Crystal & Case & Theory & Remark & Result \\
\hline
Ti ad-cluster of 2 atoms on Al(111) & most stable horizontal arrangement & r2SCAN+rVV10 & - & shortest Ti-Ti distance in the cluster 2.35 Å; shortest interatomic distance to Al in the surface 2.56 Å; net Hirshfeld spin moment of the cluster 2.0 Bohr magnetons; adhesion energy relative to the free cluster frozen in its supported geometry (positive = bound) 5.37 eV \\
adsorbed titanium cluster of 3 atoms on clean TiC(100) & most stable horizontal arrangement & r2SCAN+rVV10 & - & shortest Ti-Ti distance in the cluster 2.65 Å; shortest interatomic distance to C in the surface 2.03 Å; Σq_Bader over the cluster atoms 2.54 e; net Hirshfeld spin moment of the cluster 0.0 Bohr magnetons; adhesion energy relative to the free cluster frozen in its supported geometry (positive = bound) 8.94 eV \\
6-atom titanium nucleus on the surface of monolayer WSe$_2$ & lowest-energy 3D or upright configuration & r2SCAN+rVV10 & the program warned about an electronic state & shortest Ti-Ti distance in the cluster 2.41 Å; shortest interatomic distance to Se in the surface 2.45 Å; Σq_Bader over the cluster atoms 2.69 e; net Hirshfeld spin moment of the cluster 1.5 Bohr magnetons; adhesion energy relative to the free cluster frozen in its supported geometry (positive = bound) 5.12 eV \\
a 3-atom Ti cluster on bare NiSi(010), in the setting Pnma, whose b is the shortest axis & lowest form found, including any reaction with the surface & r2SCAN+rVV10 & may include a change of the surface itself; it reacts with the surface, and a lower structure may well be missing; the thin slab distorts; the surface is metastable, as it has a lower form & shortest Ti-Ti distance in the cluster 2.76 Å; shortest interatomic distance to Ni in the surface 2.44 Å; Σq_Bader over the cluster atoms 3.87 e; net Hirshfeld spin moment of the cluster 1.4 Bohr magnetons; adhesion energy relative to the free cluster frozen in its supported geometry (positive = bound) 15.27 eV \\